Calculated properties

Cu₂InSiS₄ (space group I4̄2m), in the AuCu₂SiS₄ lattice / PBEsol / calculated VBM–CBM gap 0.00 eV